When Sc$_{4}$Sb$_{3}$Se(01-18) surface (space group R-3m) is calculated with r2SCAN, the surface energy is 0.5 J/m².
When Cu$_{7}$Ag$_{2}$ (space group I4/mmm) is calculated with LDA, the energy of formation is 0.1 eV per atom.
We ran r2SCAN+rVV10 on BiAuS$_{2}$ (space group P2$_{1}$/m) and found that its net moment is 0.0 μB per atom.
We ran r2SCAN on a cobalt interstitial (Co$_\text{i}$) in SrPr$_{4}$Sn$_{15}$ (space group P4/mmm) (remark: 4f moments left out) and found that its binding energy of one added Co atom is -0.57 eV, its volume that one added Co atom takes up is 13.5 Å³ and its change of the cell's net moment with one Co atom added is 1.15 μB.
We ran DD-RSH-CAM with spin-orbit coupling on CdSb$_{2}$S$_{4}$ (space group C2/m) and found that its computed band gap is 1.9 eV.
We ran r2SCAN+rVV10 on SrAlSnH (space group P3m1) and found that its density is 4.40 g/cm³, its energy above competing phases is -66 meV/atom and its cohesive energy is 3.44 eV/atom.
We ran PBEsol on In$_{2}$SbSe (space group P4/mmm) and found that its density is 6.91 g/cm³, its energy above competing phases is 26 meV/atom and its states at Fermi level is 0.33 per eV per atom.
When Cu63Sb (space group Fm-3m) is calculated with r2SCAN, the density is 9.21 g/cm³, the energy above competing phases is 12 meV/atom, the cohesive energy is 3.86 eV/atom and the states at Fermi level is 0.28 per eV per atom.
We ran r2SCAN on the (107) surface of ThSi2 (space group I41/amd) and found that its surface energy is 0.9 J/m².
When AgBSe$_{2}$ (space group I-42d) is calculated with the study of doping limits (r2SCAN, against HSE06's band edges), the n-type doping limit below the conduction-band bottom is 2.03 eV.
When KTlSnSe$_{5}$ (space group I4/mcm) is calculated with r2SCAN+rVV10, the density is 5.71 g/cm³, the energy above competing phases is 14 meV/atom and the cohesive energy is 3.08 eV/atom.
When GaSiSe (space group R-3m) is calculated with PBEsol, the binding energy of a hydrogen-like donor is 13.7 meV, the orbital radius of a hydrogen-like donor is 48.7 Å and the static permittivity that screens a point charge is 10.7.
We ran r2SCAN+rVV10 on Th4PdAg (space group I422) and found that its volume is 27 Å³ per atom.
When MgZr$_{3}$N$_{4}$ (space group Pm-3m) is calculated with r2SCAN, the energy of formation is -1.8 eV per atom.
When Ge$_{5}$Te$_{6}$ (space group C2/m) is calculated with r2SCAN, the volume is 28 Å³ per atom.
We ran r2SCAN on corundum-type Mg4Ta2O9 (space group P-3c1) and found that its energy of formation is -3.1 eV per atom.